First-principles data

At the DFT (r2SCAN) level, PrPdSi (space group P2<sub>1</sub>/c) (remark: 4f levels left out) shows a theoretical band-gap energy of 0.00 eV.